Computed values

PBEsol gives MgAl2ZrO6 in P4/mmm (remark: doubtful) a CBM effective mass of 0.66 mₑ.